DFT results

La3Fe5O12 in Ia-3d by DFT-r2SCAN → largest atomic moment 3.84 μB, magnetisation 0.23 T, lead of parallel spins over the best other order -282 meV per magnetic atom